Calculated properties

Calculations on GaH2P3O10 (P21/c, monoclinic) with r²SCAN shifted to the HSE06 gap yield a refractive index at long wavelengths of 1.57, an electronic permittivity of 2.47, a refractive index at 589 nm of 1.58, a birefringence at long wavelengths of 0.017, a birefringence at 589 nm of 0.018 and a Abbe number of 86.